At the PET-OMAD-S (machine-learned potential) level, LiTiPdAl (F-43m) shows a bulk modulus of 117 GPa.

At the PBEsol level, PtZn3 (Pmm2, orthorhombic) shows a bulk modulus of 149 GPa.

At the MACE-MPA-0 (machine-learned potential) level, Pt4AgTi4Cu (Pmm2, orthorhombic) shows a bulk modulus of 170 GPa.

At the PET-OMat-S+D3(BJ) (machine-learned potential) level, MgZn2SeTe2 (P3m1, trigonal) shows a bulk modulus of 46 GPa.

According to PBEsol, Cd4Pd2GaAl (P-6m2) has a bulk modulus of 104 GPa.

According to PET-MAD-S 1.6+D3(BJ) (machine-learned potential), Cd2Mg3ZnS2Se4 (P1, triclinic) has a bulk modulus of 56 GPa.

At the HSE06 level, SrH4O2Br2 (C2/m, monoclinic) shows a bulk modulus of 10 GPa.

According to PBEsol, PtPdAgSb (F-43m, cubic) has a bulk modulus of 160 GPa.

According to PET-OMAD-S (machine-learned potential), anhydrous calcium sulfate (CaSO4) (I4_1/amd, tetragonal) has a bulk modulus of 76 GPa. When CaSO4 (anhydrite, Cmcm) is measured, the bulk modulus is 56.1 GPa (isotropic polycrystal average).

According to PBEsol, NiRhAl2 (P3m1, trigonal) has a bulk modulus of 151 GPa.

At the PBEsol level, TiMo3C2N2 (P-3m1, trigonal) shows a bulk modulus of 343 GPa.

According to PBEsol, Sn4Pb2SiC (I-4, tetragonal) has a bulk modulus of 52 GPa.

At the PBEsol level, Cs2KLa3Te3Se3 (P1, triclinic) shows a bulk modulus of 29 GPa.

According to PBEsol, La2TeSeHF (Imm2, orthorhombic) has a bulk modulus of 77 GPa.

At the PBEsol level, RbKTe (P4/nmm, tetragonal) shows a bulk modulus of 13 GPa.

According to PBEsol, HfZr2SnC4 (P3m1, trigonal) has a bulk modulus of 150 GPa.